Calculated properties

According to RPBE, Cu diffusion in bulk Rh (remark: the same calculation in r2SCAN missed its lab check) has an energy of the substitutional Cu above the most stable state of Cu there of 0.00 eV and an energy of the pair of substitutional Cu and a vacancy on Rh sites above the most stable state of Cu there of 1.68 eV.

According to RPBE+D4, volume diffusion of copper in ruthenium (remark: the same calculation in r2SCAN missed its lab check) has an energy of the substitutional Cu above the most stable state of Cu there of 0.00 eV and an energy of the pair of substitutional Cu and a vacancy on Ru sites above the most stable state of Cu there of 3.08 eV.